With r2SCAN+rVV10, we obtain for iPrOH adsorbed on fluorinated monoclinic HfO2(-111), with 18.3 F per nm² (adsorbed without dissociation, 0.76/nm²) (remark: the surface is metastable, as it has a lower form; a bond of the surface opens) a min. d(O–Hf), adsorbate O to surface Hf of 2.21 Å, a shortest O-H···F hydrogen bond length, from adsorbate H to acceptor F of 1.62 Å, a largest change in carbon-oxygen bond length on adsorption of 0.053 Å, a largest change in oxygen-hydrogen bond length on adsorption of 0.020 Å and a largest change in carbon-hydrogen bond length on adsorption of -0.013 Å.